DFT results

r2SCAN run on Sr3Al2SnSi (No. 44) finished: shear elastic modulus = 30.8 GPa, elastic modulus (E) = 74.3 GPa, Poisson coefficient = 0.21, crystal density = 3.67 g cm⁻³, K = 41.9 GPa, universal anisotropy index A^U = 0.18